Calculated properties

Formula & Symmetry & Case & Method & Remark & Result & observed \\
\hline
TlI & Cmcm & sheet, 2 layers & rev-vdW-DF2 & - & EA 2.98 eV & TlI (Cmcm): electron affinity = 3 eV (p-type) \\
ordered GeS$_{0.25}$Se$_{0.75}$ & Pm, #6 & - & PBEsol & doubtful & electron band mass 0.27 m_e & - \\
VNiSi & F-43m & (110) surface, 7.8 Å film & PBE & - & surface energy per unit area 1.92 J/m2 & - \\
Al$_{2}$GaInP$_{4}$ & P3m1, #156 & - & PBEsol & - & unit-cell parameter a 3.921 Å; lattice parameter c 12.94 Å & - \\
GaSb(110) surface & P4/mmm, #123 & thickness t = 5.8 Å & PBE & - & nearest-neighbor distance averaged over all atoms 2.809 Å; z$_{max}$ − z$_{min}$ of the slab's atomic positions 3.808 Å; shortest nearest-neighbor distance 2.800 Å & - \\
CdTlIn3As4Se & R3m & - & PBE & - & enthalpy of formation -0.23 eV per atom & - \\
GeSSe & - & In substituting for Ge (next to 2 S and 4 Se) in a sheet, 1 in 16 & r²SCAN+D3(BJ)-ATM & - & calculated energy gap between occupied and unoccupied states 0.000 eV & - \\
SnGeO4 & Cmmm & neutral Sn vacancy, 24-atom cell, from the pure elements & PBE & doubtful: it includes the strain energy of another functional's geometry & formation enthalpy 10.52 eV & - \\